Ba3SSe2 (P-3m1) by DFT (PBEsol) -> B_0 42 GPa
YLu3Zn2In2 (I4mm, no. 107) by DFT (PBEsol) -> B_0 71 GPa
KGeTaO5 (C2/c, no. 15) by MACE-MPA-0 (machine-learned potential) -> B_0 108 GPa
WTi2TaC4 (R3m, no. 160) by MACE-MPA-0 (machine-learned potential) -> B_0 320 GPa
Bi2SnSe5 (P1) by r²SCAN+D3(BJ) -> B_0 14 GPa
TiCuB (Cmcm, no. 63) by DFT (PBEsol) -> B_0 197 GPa
AgZrZn2 (Amm2) by PET-OMAD-S (machine-learned potential) -> B_0 104 GPa
Ga4AlSb2As3 (R3m) by DFT (PBEsol) -> B_0 60 GPa
HfTiNbSn (P4mm, no. 99) by PET-OMat-S (machine-learned potential) -> B_0 118 GPa
CaRu2GeAs (I4mm, no. 107) by DFT (PBEsol) -> B_0 120 GPa
KPN2 (Fd-3m, no. 227) by PET-OMat-S (machine-learned potential) -> B_0 168 GPa
CaLaRhCo (Amm2, no. 38) by MACE-MPA-0 (machine-learned potential) (remark: doubtful: it relaxed to a cell whose proportions differ from the given one's by over 8%) -> B_0 51 GPa